Calculated properties

According to r2SCAN+rVV10, Be-substituted rocksalt MgO (1 Be_Mg per 16-f.u. cell) ((001) film, -1% biaxial epitaxial strain, Cm phase, a_pc ≤ b_pc) (remark: this method missed its lab check; r2SCAN+rVV10 missed a lab check of how strain shifts anatase's soft mode) has a proportion of the ionic dielectric response along a arising from the soft phonon of 0.15 and a soft-mode fraction of the ionic dielectric tensor component ε_ion,bb of 0.15.
According to LAK on r2SCAN geometries, an In atom (bonded to 5 O; 3.04 Å from the defect) at interstitial H (charge +1; as a hydroxyl; nearest metals In at 2.6 Å, Ga at 2.7 Å, In at 2.7 Å, In at 2.8 Å and In at 2.8 Å) in non-crystalline In–Ga–Zn oxide with [In]:[Ga]:[Zn] = 3:1:1 (remark: such values missed their lab check, which had only other elements; a learned potential made the glass) has a C_Q (e²qQ/h) of ¹¹⁵In of 167 MHz.
At the RPBE on rescaled r2SCAN geometries level, an unsupported (0001) film with a thickness of 0.77 nm, made of Al3Ir (P6_3/mmc, #194) (6 atomic planes, both surfaces truncated at the Al plane 1.32 Å above the next Al/Ir plane) (remark: not checked against measurements) shows an excess energy with respect to bulk at 0 K of 0.325 eV atom⁻¹ and an energy relative to bulk, normalised to the nominal surface area (T = 0 K) of 1.29 J/m^2.
According to HSE06 on r2SCAN geometries, an In atom (neighbours O at 2.14, 2.15, 2.20 and 2.22 Å; H at 2.42 Å; nearest metal Ga at 3.02 Å; 2.26 Å from the defect) with the most spin in its sphere at an O vacancy holding one H (charge 0; as H on metal; the missing O was bonded to 1 In and 3 Ga; nearest metals Ga at 1.4 Å, Ga at 2.2 Å, In at 2.3 Å, Ga at 2.7 Å and Ga at 3.3 Å) in amorphous In-Ga-O with In:Ga = 1:2 (remark: not checked against measurements; a learned potential made the glass; it may ionize in a larger cell; this method's Ga and In couplings were 30 to 70% too small in two measured radicals; the isotropic part lacks core polarization; this form is never the stable one in HSE06) has an isotropic hyperfine constant A_iso of ¹¹⁵In of 5879 MHz, a principal hyperfine parameter A_ii of ¹¹⁵In (smallest in magnitude) of 5801 MHz, a principal ¹¹⁵In hyperfine coupling constant of intermediate magnitude of 5803 MHz and a ¹¹⁵In hyperfine coupling tensor principal component (largest in magnitude) of 6031 MHz.